DFT results

Calculations on a (100) slab of tetragonal UCuPO (P4/nmm, #129) (7.4-Å-thick slab) with LDA+U (remark: doubtful: it includes the strain energy of another functional's geometry) yield a surface energy γ of 1.65 J/m2. Calculations on the point defect Heᵢ⁰ in orthorhombic CsMg₂Zn₂As₃ (Pmmm, #47) (pure-element reservoirs, 32-atom supercell) with DFT-HSE06 (remark: doubtful: it includes the strain energy of another functional's geometry) yield a formation energy of 0.66 eV. Calculations on Pb substituting for Au in L10 AuCu (P4/mmm) (1 in 16) with WC (remark: doubtful: it relaxed to a cell whose proportions differ from the given one's by over 8%) yield a density of states within about 0.4 eV of the Fermi energy of 0.293 states/eV per atom. With DFT-HSE06, we obtain for monoclinic Sc₂CuGa₂ (C2/m, #12) (remark: doubtful: it includes the strain energy of another functional's geometry) a ΔEf of -0.60 eV/atom. With r2SCAN+rVV10, we obtain for a neutral Nb vacancy in Nb2PtNi (I4/mmm) (36-atom cell, from the pure elements) a formation energy of 2.28 eV. With DFT-r2SCAN, we obtain for the point defect Ni_Ta (6-fold site) in hexagonal TaN (P-62m, #189) (1 out of 18) a length of lattice vector a of 5.206 Å, a cell length c of 2.902 Å and a ΔV/V (per-atom volumes) of -0.052 %. With LDA+SOC, we obtain for the (10-10) surface of Mg6La2Ge3 (P-62m) (21.3 Å film) (remark: doubtful: it includes the strain energy of another functional's geometry) a surface energy γ of 1.03 J/m2. With optPBE-vdW, we obtain for a 2D sheet of Pd₂Te₂SeS a density of states within about 0.4 eV of the Fermi energy of 0.454 states/eV per atom. With DFT-PBEsol, we obtain for a (010) slab of monoclinic SrHOBr (C2/m, #12) (6.4-Å-thick slab) an ionization potential of 5.71 eV. With DFT-r2SCAN, we obtain for the point defect V_Ga⁰ (next to 1 In and 3 Te) in a sheet of In₂GaTeSe₂ (36-atom supercell) a theoretical maximum gap around the Fermi energy of 1.301 eV and a theoretical energy of the lowest unoccupied state relative to the highest occupied state of 0.000 eV. Calculations on a (100) slab of orthorhombic AgAlO₂ (Pna2₁, #33) (5.3-Å-thick slab) with r2SCAN+D3(BJ)-ATM yield a surface energy γ of 0.89 J/m2. With WC, we obtain for a (0001) slab of hexagonal Mg₃BN₃ (P6₃/m, #176) (4.5-Å-thick slab) an electron affinity χ of 2.91 eV.